## C14 Laves phase UNi2, V_Ni^0 defect (site 1 of 2), supercell of 36 atoms
r2SCAN results
density of electronic states g(E) within roughly 0.4 eV on either side of the Fermi level: 1.373 states/eV per atom
DOS spin polarization near EF: 28.33 %
net spin magnetisation per cell: 19.54 μB
largest atomic spin magnetic moment: 1.527 μB